Calculated properties

Within derived from the Bethe-Salpeter equation (on r²SCAN's bands) and from G0W0 with the Bethe-Salpeter equation (from r²SCAN), C16H20B2N2 [P-1, #2] is found to have a S₁ − 2T₁ energy difference of 0.20 eV and a lowest triplet exciton energy of 1.54 eV.